DFT results

Formula, Symmetry, System, Functional, Electronic density of states near the Fermi level (within about 0.4 eV) [states/eV per atom]
Mg5Pt6Ni, Immm, "neutral B interstitial, 36-atom cell", r²SCAN+rVV10, 0.376
Ni5Ge3, No. 193, "Ni_i^{0} center, calculated in a cell of 32 atoms", AM05, 0.471
YZrN2, No. 166, "Ti_Zr center, 1 out of 7", r²SCAN+SOC, 0.242
La8P3NS3, No. 166, "Te_S center, 1 out of 6", DFT (PBEsol), 0.614